Simulation summary

A surface O atom (bonded to 3 Al; accepting an H bond from O; 2.9 Å below the adsorbate-free surface's top heavy atom) beside intact adsorbed AlCl3 on amorphous Al₂O₃ surface at a coverage of 7.2 OH per nm² (coverage 0.90 per nm²) was studied in r2SCAN ΔSCF on r2SCAN+rVV10 geometries (remark: its lab check passed, but had no case like this; one small patch, and a learned potential made the glass; the surface is metastable, as it has a lower form; a bond of the surface opens), where its EB(O 1s) (adsorbate-free surface E_vac = 0, calibrated to one experimental line) equals 535.94 eV, its O 1s BE shift from the substrate signal equals -0.09 eV, its initial-state contribution to the O 1s core-level shift relative to the substrate peak equals -0.17 eV and its O 1s final-state shift vs. the substrate line equals 0.08 eV. An O atom (bonded to H and C, and to Hf of the surface; donating an H bond to F) of intact adsorbed iPrOH on fluorinated monoclinic HfO₂(1̄11) with a surface F density of 18.3 × 10¹⁴ cm⁻² (coverage 0.76 per nm²) was studied in r2SCAN ΔSCF on r2SCAN+rVV10 geometries (remark: its lab check passed, but had no case like this; the surface is metastable, as it has a lower form; a bond of the surface opens), where its EB(O 1s) (adsorbate-free surface E_vac = 0, calibrated to one experimental line) equals 539.55 eV, its O 1s BE shift from the substrate signal equals 1.71 eV, its initial-state contribution to the O 1s core-level shift relative to the substrate peak equals 0.53 eV and its O 1s final-state shift vs. the substrate line equals 1.18 eV. Within r2SCAN ΔSCF on r2SCAN+rVV10 geometries, an O atom (in OH; bonded to H, and to 3 Ru of the surface) of the adsorbed product of the step H2O → OH* + H* (H2O dissociates at a bond to H) on pristine ruthenium (0001) substrate (coverage 0.99 per nm²) (remark: the product may have lower forms) is found to have an O 1s binding energy (referenced to the Fermi level, calibrated to one measured line) of 531.43 eV. Within r2SCAN ΔSCF on r2SCAN+rVV10 geometries, an O atom (bonded to 2 Si of the surface; accepting an H bond from O) of reacted H2O2 (split into O (on Si) and H2O (with no bond to the surface)) on (2×1)-reconstructed Si(100) surface with each dimer atom capped by one H (coverage 0.85 per nm²) (remark: other products may be lower) is found to have an EB(O 1s) (adsorbate-free surface E_vac = 0, calibrated to one experimental line) of 536.19 eV. Within HSE06 ΔSCF on r2SCAN+rVV10 geometries, an O atom (in a molecule with no bond to the surface; bonded to C; one of 6 alike) of intact adsorbed Mo(CO)6 on amorphous SiO₂ surface at a coverage of 4.1 OH per nm² (coverage 0.69 per nm²) (remark: its lab check passed, but had no case like this; one small patch, and a learned potential made the glass; the surface is metastable, as it has a lower form) is found to have an EB(O 1s) (adsorbate-free surface E_vac = 0, calibrated to one experimental line) of 539.20 eV and an O 1s BE shift from the substrate signal of 1.03 eV. An O atom (bonded to 2 Si at 1.64 to 1.72 Å and 1 W at 2.46 Å; 2.5 Å into the amorphous SiO2 from the electrode's outer plane) in a stack of W(110)/a-SiO₂/W(110) stack with 1.8 extra O atoms per nm² was studied in LAK ΔSCF on r2SCAN geometries (remark: atoms' shifts narrowly missed their lab check; one small model of the interface; the stack has a lower, rebuilt form; the oxide's binding energies are probably too high), where its O 1s binding energy relative to the Fermi level, calibrated to one measured line equals 531.95 eV. Within r2SCAN ΔSCF on r2SCAN+rVV10 geometries, a surface O atom (bonded to Si, and to Hf of the adsorbate; accepting an H bond from N; level with the adsorbate-free surface's top heavy atom) beside the adsorbed product of the step O-H* + Hf(NMe2)4 → O-Hf(NMe2)3* + HNMe2 on (0001)-oriented β-Si₃N₄ with surface concentrations of 6.0 × 10¹⁴ OH/cm² and 6.0 × 10¹⁴ NH/cm² (coverage 0.67 per nm²) (remark: its lab check passed, but had no case like this; the surface is metastable, as it has a lower form; the product may have lower forms) is found to have an EB(O 1s) (adsorbate-free surface E_vac = 0, calibrated to one experimental line) of 536.32 eV. Within r2SCAN ΔSCF on r2SCAN+rVV10 geometries, an O atom (in C5MoO5; bonded to C, and to W of the surface) of the adsorbed product of the step Mo(CO)6 → Mo(CO)5* + CO* on bare W(110) (coverage 0.88 per nm²) (remark: its lab check passed, but had no case like this; the product may have lower forms) is found to have an O 1s binding energy (referenced to the Fermi level, calibrated to one measured line) of 530.69 eV. A surface O atom (bonded to 2 Zr; 0.2 Å below the surface's top heavy atom; one of 8 alike) of clean monoclinic ZrO₂(001) slab was studied in PBEsol ΔSCF on r2SCAN+rVV10 geometries (remark: its lab check passed, but had no case like this; the surface is metastable, as it has a lower form), where its binding energy Eb of the oxygen 1s level with respect to the vacuum level on a scale anchored to one measured peak equals 535.03 eV and its O 1s BE shift from the substrate signal equals -0.78 eV. Within PBEsol ΔSCF on r2SCAN+rVV10 geometries, a surface O atom (bonded to 3 Mo, and to Ga of the adsorbate; 0.2 Å above the adsorbate-free surface's top heavy atom; one of 2 alike) beside reacted GaEt3 (split into C4H10Ga (on O) and C2H5 (on Mo)) on Mo(110)-(2×1) with 0.5 ML of O in threefold hollow sites (coverage 0.89 per nm²) (remark: its lab check passed, but had no case like this; other products may be lower) is found to have an O 1s binding energy (referenced to the Fermi level, calibrated to one measured line) of 530.90 eV. A surface O atom (bonded to Ir, and to C of the adsorbate; 0.8 Å above the adsorbate-free surface's top heavy atom) beside intact adsorbed aniline on Ir(111) with a quarter monolayer of O adsorbed at fcc hollows in a (2×2) pattern (coverage 0.98 per nm²) was studied in RPBE ΔSCF on r2SCAN+rVV10 geometries (remark: its lab check passed, but had no case like this; a bond of the surface opens), where its O 1s binding energy (referenced to the Fermi level, calibrated to one measured line) equals 529.77 eV. An O atom (bonded to 1 Ti at 1.83 Å and 2 Hf at 2.07 to 2.10 Å; 2.8 Å from the defect's centre; 1.8 Å into the amorphous HfO2 from the electrode's outer plane) at interstitial O (1.8 Å into the amorphous HfO2 from the electrode's outer plane) in a stack of TiN(001)/amorphous HfO₂/TiN(001) with an excess of 5.2 O atoms nm⁻² was studied in r2SCAN ΔSCF (remark: atoms' shifts narrowly missed their lab check; one small model of the interface; the stack has a lower, rebuilt form; includes a wider rearrangement of the stack; atoms move off their sites; the oxide's binding energies are probably too high), where its O 1s binding energy relative to the Fermi level, calibrated to one measured line equals 529.65 eV.